Compound	System	Theory	Remark	Result
otherwise H-terminated Si(001)-(2×1)	reaction SiH3CH3(g) → SiH3* + CH3* (dissociative adsorption; SiH3 goes to the Ge atom and CH3 to the Si atom) at the two atoms of one dimer (bare Si and bare Ge), 2.36 nm² surface cell	RPBE//r2SCAN+rVV10	r2SCAN+rVV10 missed its lab check on barriers	activation barrier from the adsorbed state 1.41 eV; TS energy vs. separated reactants 1.54 eV; backward reaction barrier 2.95 eV; energetic span of the reaction path (largest rise from any state to a later one) 1.54 eV
Ge(001)-(2×1)-H surface with the in-plane lattice strained +1.5% from its unstrained value	reaction H* + H* → H2(g) (recombinative desorption) with one atom from each of two neighbouring top atoms that aren't dimerised (GeH-H and GeH-H), 2.64 nm² surface cell	HSE06-D3(BJ)//r2SCAN+rVV10	r2SCAN+rVV10 missed its lab check on barriers; a lower path may exist	activation energy barrier (Ea) 2.09 eV; reverse barrier from the adsorbed products 2.09 eV
methylated amorphous SiO2 (a model of SiOCH), with 2.8 Si-CH3 and 1.4 OH per nm², carrying the product of O-H* + RuCpEt(CO)2 → O-RuEt(CO)2* + CpH	reaction RuEt(CO)2* + H2 → RuH(CO)2* + C2H6, 1.45 nm² supercell	HSE06-D3(BJ)//r2SCAN+rVV10	not checked against measurements; one patch of a glass that a learned potential made; the adsorbed molecule has a nearly broken bond; the slab may have a lower form	Ea from the adsorbed state 0.11 eV
otherwise clean 2×1-reconstructed Si(001) under an in-plane strain of −3.0%	reaction SiH3* → SiH2* + H* (decomposition of an adsorbed fragment; the group's H moves to a surface Si atom that is three or more bonds from its site, and its Si atom bonds to a surface Si atom that is two bonds from its site) at the two atoms of one dimer (Si-SiH3 and Si-H), 2.22 nm² surface cell	HSE06-D3(BJ)//r2SCAN+rVV10	r2SCAN+rVV10 missed its lab check on barriers; a state with two lone dangling bonds may have a lower, spin-polarized form	activation energy barrier (Ea) 1.14 eV; backward reaction barrier 1.70 eV
Al2O3 in non-crystalline form	reaction Al-O + H2S → Al-SH + H-O of one molecule with one Al-O bond, one bond chosen as representative, 1.75 Å long, coordination 4 O at the attacked Al and 3 Al at the leaving O, angles to the bond at that O 123° and 132°	r2SCAN+rVV10	barely checked against measurements; a learned potential made the glass; other bonds change too; probably about 0.2 eV too low, to judge by coupled cluster on molecules; the search is unsure in glasses with a metal; includes the molecule's move from another atom, where it may react more easily; the attacked bond doesn't fully break	barrier to reaction from the molecule's energetically most favourable state beside the bond 1.91 eV
hydrogen-covered Si(001)-(2×1) surface, apart from the reaction site, with one arsenic atom in the nearest equivalent top-layer site that has no bond to the reaction site	reaction Si2H6(g) → SiH3* + SiH3* (dissociative adsorption) at the two atoms of one dimer (bare Si and bare Si), As not H-terminated, 2.36 nm² slab cell	RPBE//r2SCAN+rVV10	r2SCAN+rVV10 missed its lab check on barriers	activation barrier from the adsorbed state 0.53 eV; TS energy vs. separated reactants 0.65 eV; backward reaction barrier 2.56 eV; energetic span of the reaction path (largest rise from any state to a later one) 0.65 eV
clean Pt(111)	reaction MoO2Cl2 → MoO2Cl* + Cl* (dissociative adsorption), 1.07 nm² surface cell	rev-vdW-DF2//r2SCAN+rVV10	r2SCAN+rVV10 missed its lab check on barriers; a higher saddle may lie on the way; a lower path may exist; its electronic state is in doubt; the saddle covers only a later part of the step; the saddle may be that of another motion	activation energy relative to the initial point of the path 0.07 eV; TS energy vs. separated reactants -1.06 eV; backward reaction barrier 0.02 eV; energetic span of the reaction path (largest rise from any state to a later one) 0.07 eV
Cl-terminated Si(001)-(2×1) with one subsurface C atom directly below the reaction site	reaction H(g) + Cl* → HCl(g) (abstraction by a radical) at a surface Si atom, 2.36 nm² surface cell	r2SCAN+rVV10	this method missed its lab check on barriers	activation barrier from the adsorbed state 0.29 eV; TS energy vs. separated reactants 0.22 eV; reverse barrier from the adsorbed products 0.81 eV; Ea,overall incl. desorption (largest energy increase from any state to a later one) 0.29 eV
clean Ru(0001)	reaction EtOH → OEt* + H* (by O-H scission; EtOH = ethanol), 1.01 nm² supercell	r2SCAN+rVV10	this method missed its lab check on barriers	Ea from the adsorbed state 0.78 eV; apparent activation energy relative to the separated reactants -0.23 eV
bare TiN(100)	reaction Si2Cl6 → SiCl3* + SiCl3*, 1.16 nm² cell	RPBE//r2SCAN+rVV10	r2SCAN+rVV10 missed its lab check on barriers; the adsorbed molecule has a nearly broken bond	Ea from the adsorbed state 0.58 eV
hydroxylated monoclinic ZrO2(001), with 7.5 bridging OH per nm²	reaction O-H* + Ti(OiPr)4 → O-Ti(OiPr)3* + iPrOH (first ligand exchange), 1.07 nm² cell	rev-vdW-DF2//r2SCAN+rVV10	r2SCAN+rVV10 missed its lab check on barriers; crowded by its periodic images	activation barrier from the adsorbed state 0.14 eV; TS energy vs. separated reactants -1.79 eV; reverse barrier from the adsorbed products 0.01 eV
SiBCN glass (H atomic fraction 8%, model stoichiometry Si28B24N54C8H10)	reaction Si-N + H2O → Si-OH + H-N of one molecule with one Si-N bond, averaged over 3 representative bonds	r2SCAN+rVV10	barely checked against measurements; the glass is a bond-switching model; this glass's gap and easiest reactions may be those of defects; probably about 0.2 eV too low, to judge by coupled cluster on molecules; many such bonds gave no path; at some sites the attacked bond doesn't fully break; at some sites it includes the molecule's move from another atom, where it may react more easily	barrier to reaction from the molecule's energetically most favourable state beside the bond 1.57 eV
clean, unfunctionalized surface of amorphous HfO2	reaction Hf(NEtMe)4 → Hf(NEtMe)3* + NEtMe* (Hf(NEtMe)4 = tetrakis(ethylmethylamido)hafnium), 1.19 nm² supercell	rev-vdW-DF2//r2SCAN+rVV10	r2SCAN+rVV10 missed its lab check on barriers; crowded by its periodic images; one patch of a glass that a learned potential made; the adsorbed molecule has a nearly broken bond	Ea from the adsorbed state 0.32 eV
H-covered AlN(0001)-2×2 with N adatoms	reaction H* + H* → H2(g) (recombinative desorption) at an adatom and the nearest rest atom (N-H and Al-H), 1.00 nm² supercell	r2SCAN+rVV10	this method missed its lab check on barriers	reaction barrier 2.96 eV; reverse barrier from the adsorbed products 0.20 eV
β-Si3N4(0001) with 6.0 NH2 and 6.0 NH per nm²	reaction N-Hf(NEtMe)3* + N2H4 → N-Hf(NEtMe)2(NHNH2)* + HNEtMe (co-reactant's ligand exchange; following N-H* + Hf(NEtMe)4 → N-Hf(NEtMe)3* + HNEtMe; the grafted Hf is bonded to one NH and one NH2 of the surface), 1.50 nm² cell	ωB97M-V//r2SCAN+rVV10	r2SCAN+rVV10 missed its lab check on barriers; a higher saddle may lie on the way	activation barrier from the adsorbed state 1.18 eV; TS energy vs. separated reactants 0.42 eV; reverse barrier from the adsorbed products 0.73 eV
non-crystalline TiO2 with 4.1 surface OH groups per square nanometer	reaction C2H5O* + H2O → EtOH + OH* at a full inhibitor layer of ethanol (bound by EtOH + OH* → C2H5O* + H2O; 4.1 per nm²), 1.46 nm² supercell	HSE06-D3(BJ)//r2SCAN+rVV10	r2SCAN+rVV10 missed its lab check on layers' densities and losses; one patch of a glass that a learned potential made	Ea from the adsorbed state 0.81 eV; apparent activation energy relative to the separated reactants 0.04 eV; adsorbed-product state energy with respect to the isolated reactants -0.32 eV; ΔEr for non-interacting reactants going to non-interacting products 0.32 eV; energy of desorption of the volatile product 0.64 eV